DFT results

crystal; method; remark; log10(k_obs/s⁻¹) under pseudo-first-order conditions, 100 Pa co-reactant, 200 °C; log10(k_obs/s⁻¹) under pseudo-first-order conditions, 100 Pa co-reactant, 300 °C; log10(k_obs/s⁻¹) under pseudo-first-order conditions, 100 Pa co-reactant, 400 °C
gas-phase reaction IrCl(CO)2 + NH3 → Ir(NH2)(CO)2 + HCl; transition-state theory on CCSD(T)//PBE0-D3(BJ); "not checked against measurements; the saddle lies below the separated products; a lower saddle may have been missed; the barrier from the reactants' complex may be much higher"; -3.0; -2.1; -1.4